DFT (r2SCAN) gives an O atom (neighbours Ga at 1.91 Å (which has 4 O), Zn at 1.95 Å (4 O), In at 2.17 Å (5 O)) in low-density amorphous InGaZnO4 (5.24 g/cm³) (defect-free quenched configuration #1) (remark: not checked against measurements; a learned potential made the glass) an initial-state O 1s core-level binding energy shift relative to the O average in the defect-free film of 0.46 eV.
transition-state theory on ωB97M-V//r²SCAN+rVV10 predicts that the reaction C6H5S* + H2O → PhSH + OH* at a full inhibitor layer of benzenethiol (bound by PhSH + OH* → C6H5S* + H2O; 4.2 per nm²) on a-HfO2 (6.7 OH/nm²) (in-plane cell area 1.19 nm², pressure of the gas 10 Pa) (remark: r2SCAN+rVV10 missed its lab check on layers' densities and losses; one patch of a glass that a learned potential made; with estimated vibrations) has a kB T² d ln k_des/dT for the gaseous product at 250 °C of 0.76 eV and a log10 of the first-order rate constant for desorption of the gaseous product in s⁻¹ at 250 °C of 9.6.